{"formula": "α-alumina", "case": "rhodium-on-aluminum substitution, charge +1, spin 1/2, about C1 symmetry, nucleus: O with 3 Al at 1.86 to 2.01 Å and 1 Rh at 1.94 Å, 1.94 Å from the atom with the most spin", "xc": "DD-PBE0 on HSE06 geometries", "isotropic ¹⁷O hyperfine coupling a [MHz]": -7.83, "axial ¹⁷O hyperfine coupling b (A∥ = a + 2b) [MHz]": -11.5, "quadrupole coupling eQVzz/h of ¹⁷O [MHz]": -5.00, "net spin on the atom (in its Voronoi cell) [electrons]": 0.056}
{"formula": "rutile titanium dioxide", "case": "cobalt-on-titanium substitution, charge 0, spin 1/2, about C1 symmetry, nucleus: O with 1 Co at 1.85 Å and 2 Ti at 1.96 to 2.06 Å, 1.85 Å from the atom with the most spin", "xc": "HSE06", "remark": "a lower, rearranged state exists", "isotropic ¹⁷O hyperfine coupling a [MHz]": -0.96, "axial ¹⁷O hyperfine coupling b (A∥ = a + 2b) [MHz]": -14.8, "quadrupole coupling eQVzz/h of ¹⁷O [MHz]": -6.12, "field-gradient asymmetry η": 0.15, "net spin on the atom (in its Voronoi cell) [electrons]": 0.029, "net p spin on the atom (in its PAW sphere) [electrons]": 0.022}
{"formula": "monoclinic hafnium oxide", "case": "indium-fluorine pair (In_Hf–F_O), charge -1, spin 1/2, on the O site with 3 Hf at a mean 2.08 Å, about C1 symmetry, nucleus: O with 2 Hf at 1.97 to 2.06 Å and 1 In at 2.16 Å, 2.16 Å from the atom with the most spin", "xc": "r2SCAN on HSE06 geometries", "remark": "this charge is never the stable one; in a test radical the isotropic part was over 25% off the all-electron value", "isotropic ¹⁷O hyperfine coupling a [MHz]": -79.4, "axial ¹⁷O hyperfine coupling b (A∥ = a + 2b) [MHz]": -5.61}
{"formula": "rock-salt magnesium oxide", "case": "lithium-lithium pair (Li_Mg–Li_Mg), charge 0, spin 1, about D2h symmetry, nucleus: O with 5 Mg at 2.07 to 2.10 Å and 1 Li at 2.12 Å, 3.04 Å from the atom with the most spin, mean of 4 alike", "xc": "PBEsol on HSE06 geometries", "remark": "HSE06, which gave the structure, may spread the hole too far; not a gapped ground state in this method", "isotropic ¹⁷O hyperfine coupling a [MHz]": -1.08, "axial ¹⁷O hyperfine coupling b (A∥ = a + 2b) [MHz]": -2.09, "quadrupole coupling eQVzz/h of ¹⁷O [MHz]": -0.25, "net spin on the atom (in its Voronoi cell) [electrons]": 0.070}
{"formula": "quartz (silica)", "sg": "P3221, trigonal", "case": "tellurium-on-oxygen substitution, charge +1, spin 1/2, about C1 symmetry, nucleus: O with 2 Si at 1.59 to 1.63 Å, 3.19 Å from the atom with the most spin", "xc": "DD-PBE0 on HSE06 geometries", "isotropic ¹⁷O hyperfine coupling a [MHz]": -1.49, "axial ¹⁷O hyperfine coupling b (A∥ = a + 2b) [MHz]": -2.36, "quadrupole coupling eQVzz/h of ¹⁷O [MHz]": -5.33, "net spin on the atom (in its Voronoi cell) [electrons]": 0.015}
{"formula": "zircon (ZrSiO4)", "case": "vacancy-vacancy pair (V_O–V_O), charge -3, spin 1/2, about C1 symmetry, nucleus: O with 1 Si at 1.71 Å and 2 Zr at 2.12 to 2.20 Å, 3.9 Å from the atom with the most spin", "xc": "r2SCAN on HSE06 geometries", "remark": "in a test radical the isotropic part was over 25% off the all-electron value", "isotropic ¹⁷O hyperfine coupling a [MHz]": 7.52, "axial ¹⁷O hyperfine coupling b (A∥ = a + 2b) [MHz]": -1.33}
{"formula": "HfSiO4", "sg": "I41/amd", "case": "Al on Si's site next to P on Si's site, charge -1, spin 1/2, about C1 symmetry, nucleus: O with 1 P at 1.60 Å and 2 Hf at 2.20 to 2.33 Å, 1.6 Å from the atom with the most spin", "xc": "HSE06", "remark": "this charge is never the stable one", "isotropic ¹⁷O hyperfine coupling a [MHz]": -22.2, "axial ¹⁷O hyperfine coupling b (A∥ = a + 2b) [MHz]": -4.61, "quadrupole coupling eQVzz/h of ¹⁷O [MHz]": -5.98, "field-gradient asymmetry η": 0.38, "net spin on the atom (in its Voronoi cell) [electrons]": 0.029, "net s spin on the atom (in its PAW sphere) [electrons]": 0.002}
{"formula": "HfZrO4", "sg": "Pc", "case": "Al on Zr's site next to Ti on Hf's site, polar orthorhombic phase, Hf and Zr in alternate (001) planes, charge -2, spin 1/2, about C1 symmetry, nucleus: O with 1 Ti at 2.02 Å and 2 Zr at 2.03 to 2.15 Å, 2.02 Å from the atom with the most spin", "xc": "r2SCAN on HSE06 geometries", "remark": "in a test radical the isotropic part was over 25% off the all-electron value", "isotropic ¹⁷O hyperfine coupling a [MHz]": 3.80, "axial ¹⁷O hyperfine coupling b (A∥ = a + 2b) [MHz]": -0.78}
{"formula": "beta-gallium oxide", "case": "beryllium-on-gallium substitution, charge +1, spin 1, on the Ga site with 4 O at a mean 1.84 Å, about C1 symmetry, nucleus: O with 1 Be at 1.73 Å and 2 Ga at 1.93 to 2.13 Å, 2.67 Å from the atom with the most spin", "xc": "PBEsol on HSE06 geometries", "remark": "a lower, rearranged state exists", "isotropic ¹⁷O hyperfine coupling a [MHz]": -16.4, "axial ¹⁷O hyperfine coupling b (A∥ = a + 2b) [MHz]": -42.5, "quadrupole coupling eQVzz/h of ¹⁷O [MHz]": -5.47, "net spin on the atom (in its Voronoi cell) [electrons]": 0.558}
{"formula": "Si2N2O", "sg": "Cmc21", "case": "N on O's site next to O on N's site, charge +1, spin 1/2, about C1 symmetry, nucleus: O with 3 Si at 1.77 to 1.79 Å, part of the defect, 2.86 Å from the atom with the most spin", "xc": "DD-PBE0 on HSE06 geometries", "isotropic ¹⁷O hyperfine coupling a [MHz]": 3.29, "axial ¹⁷O hyperfine coupling b (A∥ = a + 2b) [MHz]": -0.11, "quadrupole coupling eQVzz/h of ¹⁷O [MHz]": 6.53, "net spin on the atom (in its Voronoi cell) [electrons]": -0.002}
{"formula": "tetragonal strontium titanate", "sg": "I4/mcm, tetragonal", "case": "osmium-on-titanium substitution, charge +3, spin 1/2, about C1 symmetry, nucleus: O with 1 Os at 1.82 Å, 1 Ti at 2.21 Å and 2 Sr at 2.75 to 2.80 Å, 1.82 Å from the atom with the most spin", "xc": "HSE06", "remark": "some of the distortion may be the host's own", "isotropic ¹⁷O hyperfine coupling a [MHz]": 2.10, "axial ¹⁷O hyperfine coupling b (A∥ = a + 2b) [MHz]": -2.23, "quadrupole coupling eQVzz/h of ¹⁷O [MHz]": -1.38, "field-gradient asymmetry η": 0.16, "net spin on the atom (in its Voronoi cell) [electrons]": -0.025, "net s spin on the atom (in its PAW sphere) [electrons]": -0.001}
{"formula": "bixbyite In2O3", "sg": "Ia-3", "case": "Cr on In's site, charge +2, spin 1/2, on the In site with 6 O at a mean 2.19 Å, about C2 symmetry, nucleus: O with 1 Cr at 1.73 Å and 2 In at 2.38 to 2.49 Å, 1.73 Å from the atom with the most spin, mean of 2 alike", "xc": "PBEsol on HSE06 geometries", "isotropic ¹⁷O hyperfine coupling a [MHz]": 2.13, "axial ¹⁷O hyperfine coupling b (A∥ = a + 2b) [MHz]": -4.78, "quadrupole coupling eQVzz/h of ¹⁷O [MHz]": -2.63, "net spin on the atom (in its Voronoi cell) [electrons]": -0.041}
{"formula": "tetragonal germanium dioxide", "case": "mercury-on-germanium substitution, charge -1, spin 1/2, about D2h symmetry, nucleus: O with 3 Ge at 1.87 to 1.90 Å, 4.46 Å from the atom with the most spin, mean of 8 alike", "xc": "DD-PBE0 on HSE06 geometries", "isotropic ¹⁷O hyperfine coupling a [MHz]": -1.91, "axial ¹⁷O hyperfine coupling b (A∥ = a + 2b) [MHz]": -1.47, "quadrupole coupling eQVzz/h of ¹⁷O [MHz]": 8.05, "net spin on the atom (in its Voronoi cell) [electrons]": 0.007}
{"formula": "monoclinic zirconia", "sg": "P21/c, monoclinic", "case": "scandium-carbon pair (Sc_Zr–C_O), charge 0, spin 1/2, on the O site with 3 Zr at a mean 2.09 Å, about C1 symmetry, nucleus: O with 3 Zr at 2.15 to 2.25 Å and 1 Sc at 2.21 Å, 2.66 Å from the atom with the most spin", "xc": "DD-PBE0 on HSE06 geometries", "remark": "this charge is never the stable one", "isotropic ¹⁷O hyperfine coupling a [MHz]": -20.3, "axial ¹⁷O hyperfine coupling b (A∥ = a + 2b) [MHz]": -6.25, "quadrupole coupling eQVzz/h of ¹⁷O [MHz]": 0.81, "net spin on the atom (in its Voronoi cell) [electrons]": 0.044}
{"formula": "wurtzite zinc oxide", "sg": "P63mc, hexagonal", "case": "tellurium-on-oxygen substitution, charge +1, spin 1/2, about C1 symmetry, nucleus: O with 4 Zn at 1.94 to 2.00 Å, 3.21 Å from the atom with the most spin", "xc": "HSE06", "isotropic ¹⁷O hyperfine coupling a [MHz]": -18.5, "axial ¹⁷O hyperfine coupling b (A∥ = a + 2b) [MHz]": -9.84, "quadrupole coupling eQVzz/h of ¹⁷O [MHz]": -1.63, "field-gradient asymmetry η": 0.29, "net spin on the atom (in its Voronoi cell) [electrons]": 0.059, "net s spin on the atom (in its PAW sphere) [electrons]": 0.003}
{"formula": "A-type lanthanum oxide", "case": "germanium-germanium pair (Ge_La–Ge_La), charge +1, spin 1/2, about C1 symmetry, nucleus: O with 5 La at 2.42 to 2.82 Å, 3.31 Å from the atom with the most spin, mean of 2 alike", "xc": "PBEsol on HSE06 geometries", "remark": "this charge is never the stable one", "isotropic ¹⁷O hyperfine coupling a [MHz]": -8.45, "axial ¹⁷O hyperfine coupling b (A∥ = a + 2b) [MHz]": -4.10, "quadrupole coupling eQVzz/h of ¹⁷O [MHz]": 1.07, "net spin on the atom (in its Voronoi cell) [electrons]": 0.034}